Calculated properties

| crystal | symmetry | functional | volume [Å^3/atom] |
|---|---|---|---|
| V₂Ru₃In intermetallic | No. 123 | AM05 | 14.1 |
| AgAuI2 | P63/mmc | PET-OMAD-S (machine-learned potential) | 34.5 |